First-principles data

| Crystal | Space group | Theory | Result |
|---|---|---|---|
| FeF2(001)/PbTe(100) interface | - | r2SCAN+rVV10 | work of interfacial separation 0.885 J/m²; minimum distance across the interface d_min 2.67 Å; interface dipole potential step ΔV 0.203 eV |
| Ca2MgMn2As2O2 | I4/mmm, no. 139 | DFT (r2SCAN) | density ρ 4.50 g/cm3; formation energy with respect to competing phases 48 meV per atom; cohesive energy E_c 4.48 eV per atom |